With r2SCAN, we obtain for Cu2AlBSe4 in I-4 (remark: signs depend on the cell's orientation) a piezoelectric strain coefficient (d14) of -0.8 pC/N, a piezoelectric strain coefficient (d15) of -1.3 pC/N, a piezoelectric strain coefficient (d31) of -1.6 pC/N and a piezoelectric strain coefficient (d36) of 1.9 pC/N.

With r2SCAN+rVV10 and r2SCAN, we obtain for tetragonal CuInSiTe4 in I-4 (remark: signs depend on the cell's orientation) a piezoelectric strain coefficient (d14) of 2.5 pC/N, a piezoelectric strain coefficient (d15) of 2.3 pC/N, a piezoelectric strain coefficient (d31) of 3.1 pC/N and a piezoelectric strain coefficient (d36) of 9.1 pC/N.